DFT results

When CaLi₄P₂ [R3̄m] is calculated with LDA (remark: doubtful: it includes the strain energy of another functional's geometry), the formation energy per atom is -0.90 eV per atom.
When ZnNiY₂ [Fm3̄m] is calculated with PET-OMat-S (machine-learned potential), the formation energy per atom is -0.36 eV per atom.
We ran LAK on SnSiO₄ [C222₁] and found that its formation energy per atom is -2.29 eV per atom.
When Ti2Ta5Hf [I4/mmm] is calculated with HSE06, the formation energy per atom is 0.18 eV per atom.